DFT results

We ran r2SCAN+rVV10 on the (101) surface of K2ZnBr4 (space group P21/m) and found that its surface energy σ is 0.2 J/m2.
We ran r2SCAN+rVV10 on Ag16Cd7Ge8WTe8Se24 (space group P1) and found that its E_form is -0.2 eV/atom.
We ran r2SCAN+rVV10 on the (101) surface of AgMg2GaS4 (space group I-42m) and found that its surface energy σ is 0.8 J/m2.
We ran HSE06 on wurtzite-stannite Cu2HgGeS4 (space group Pmn21) and found that its E_form is -0.4 eV/atom.
When orthorhombic Nd1 Sm1 Te3 (space group Pnma, orthorhombic) is calculated with HSE06 (remark: 4f levels left out), the calculated energy gap is 0.4 eV.
When Sm2Mn2Fe15 (space group R-3m) is calculated with r2SCAN, the E_form is 0.1 eV/atom.
When monoclinic P1 Sb3 Se6 (space group P2₁/m, monoclinic) is calculated with HSE06+D3, the volume per atom is 26 Å³/atom.
We ran r2SCAN on rock-salt LaP (space group Fm-3m) and found that its shear modulus G is 48 GPa and its Young's modulus E is 118 GPa.
We ran r2SCAN+rVV10 on Ag3SnSe4 (space group I-42m) and found that its elongation of the Wulff polyhedron is 1, its equilibrium crystal shape (ECS) flatness is 1.05, its fractional area of the dominant set of symmetry-equivalent faces on the Wulff polyhedron is 42 %, its average surface energy of the equilibrium crystal shape is 0.428 J/m2, its formation energy of a 5 nm nanoparticle is -0.104 eV/atom and its particle sphericity from the Wulff construction is 0.96.
We ran optB88-vdW on 1T-TiTe2 (space group P-3m1) and found that its E_form is -0.7 eV/atom. Experimentally, TiTe2 (P-3m1) has a formation enthalpy of -50.9 kcal/mol.
We ran a fit to the RPA's screening (on r2SCAN's bands) on tetragonal ordered Mg₀.₅Hg₀.₅S (space group I4̄2d, tetragonal) and found that its reciprocal screening length is 1.20 Å⁻¹.
When tetragonal barium holmium tantalate (space group I4/m, tetragonal) is calculated with r2SCAN, the E_form is -3.5 eV/atom.